Simulation summary

NpPt5Si [P4/mmm] was studied in r2SCAN, where its ΔE$_{f}$ equals -0.85 eV atom⁻¹. CuBi$_{4}$Te$_{7}$ [P$\bar{3}$m1, no. 164] was studied in r²SCAN+rVV10, where its reflectance at 450 nm equals 68 %, its reflectance at 550 nm equals 63 %, its reflectance at 633 nm equals 63 % and its reflectance at 650 nm equals 63 %. Y4Rh2IrGa [P4/mmm] was studied in r2SCAN, where its ΔE$_{f}$ equals -0.79 eV atom⁻¹. C$_{10}$H$_{13}$NO [P1, no. 1] was studied in r²SCAN+rVV10, where its average volume per atom equals 8.6 Å³/atom.